Calculated properties

With r²SCAN, we obtain for rhombohedral Al3 Mg2 Mn1 S8 (R-3m, rhombohedral) a V_zz(Mg) of -0.19 ×10²¹ V/m², an electric field gradient asymmetry η at the magnesium nucleus of 0.00, a magnitude of the Mg quadrupole coupling constant of 0.929 MHz, a highest nuclear quadrupole resonance frequency of magnesium of 0.279 MHz, a V_zz(Mn) of -0.74 ×10²¹ V/m² and an electric field gradient asymmetry η at the manganese nucleus of 0.00.
With HSE06, we obtain for monoclinic O11 Pb2 Te3 U1 (P2_1/c, monoclinic) a calculated energy gap of 3.43 eV.
With r²SCAN, we obtain for tetragonal Mg1 Pd6 Zn1 (P4/mmm, tetragonal) an intensity reflection coefficient at 450 nm of 64 %, an intensity reflection coefficient at 550 nm of 60 %, an intensity reflection coefficient at 633 nm of 58 % and an intensity reflection coefficient at 650 nm of 59 %.
Calculations on HfCoRh2 (P4/mmm) with r²SCAN yield a mean atoms-in-molecules (AIM) basin volume for Hf of 11.9 Å³, a mean atoms-in-molecules (AIM) basin volume for Co of 12.1 Å³ and a mean atoms-in-molecules (AIM) basin volume for Rh of 17.4 Å³.
With r2SCAN+U, we obtain for marinite lithium manganese sulfate a magnitude of the Mn quadrupole coupling constant of 18.8 MHz, a highest nuclear quadrupole resonance frequency of manganese of 5.37 MHz, a V_zz(S) of -0.69 ×10²¹ V/m², an electric field gradient asymmetry η at the sulfur nucleus of 0.69, a magnitude of the S quadrupole coupling constant of 1.16 MHz and a highest nuclear quadrupole resonance frequency of sulfur of 0.626 MHz.
With r²SCAN, we obtain for Y2NiSn3 (Cm) a bulk resistivity times mean free path along the axis where the product is largest of 27.5 ×10⁻¹⁶ Ω m².
Calculations on tetragonal Ir2 Pd1 Rh3 (P4/mmm, tetragonal) with r²SCAN yield a L* (CIELAB colour) of 92, a redness (a*) of -1, a colour coordinate b* of 3 and a CIELAB chroma C* of 3.
With r²SCAN, we obtain for SmGa6 (P4/nbm) a mean atoms-in-molecules (AIM) basin volume for Sm of 19.8 Å³ and a mean atoms-in-molecules (AIM) basin volume for Ga of 19.2 Å³.
With r²SCAN, we obtain for Mg2NiRh (Fm-3m) a shear modulus of 60.6 GPa, a Young modulus of 155 GPa, a Poisson's coefficient ν of 0.28, a density of 6.15 g/cm3, a hydrostatic bulk modulus of 115 GPa and an A_U of 0.65.
Calculations on hexagonal Hf6 Sb2 Zn1 (P-62m, hexagonal) with r²SCAN yield an interband imaginary permittivity ε″ at 3 eV of 13 and an interband imaginary permittivity ε″ at 5 eV of 9.8.
With r²SCAN, we obtain for tetragonal Ir1 La2 Rh4 Sb3 (P-4m2, tetragonal) a logarithmic volume derivative of the magnetic moment of 4.32 and a hydrostatic bulk modulus of 132 GPa.
With r²SCAN, we obtain for Ba3Pt2Ag2Zn4 (P-3m1) an interband imaginary permittivity ε″ at 3 eV of 9.7 and an interband imaginary permittivity ε″ at 5 eV of 2.8.
Calculations on Hf2Zr2C3O (R-3m) with r²SCAN yield a total DOS at the Fermi energy calculated with SOC of 0.30 per eV per atom and an E_coh with spin-orbit coupling of 7.63 eV per atom.
With r²SCAN, we obtain for tetragonal O12 Sb4 Zr1 (I4/mmm, tetragonal) a V_zz(Zr) of -3.83 ×10²¹ V/m², an electric field gradient asymmetry η at the zirconium nucleus of 0.00, a magnitude of the Zr quadrupole coupling constant of 16.3 MHz, a highest nuclear quadrupole resonance frequency of zirconium of 4.88 MHz, a V_zz(Sb) of -11.9 ×10²¹ V/m² and an electric field gradient asymmetry η at the antimony nucleus of 0.58.
With r2SCAN+rVV10, we obtain for triclinic C15H15N3O5Zn (P-1, triclinic) a ΔH_f of -0.34 eV per atom.
With r²SCAN, we obtain for MoMnNi6 (P4/mmm) a V_zz(Mo) of 2.53 ×10²¹ V/m², an electric field gradient asymmetry η at the molybdenum nucleus of 0.00, a magnitude of the Mo quadrupole coupling constant of 1.34 MHz, a highest nuclear quadrupole resonance frequency of molybdenum of 0.403 MHz, a V_zz(Mn) of 0.51 ×10²¹ V/m² and an electric field gradient asymmetry η at the manganese nucleus of 0.00.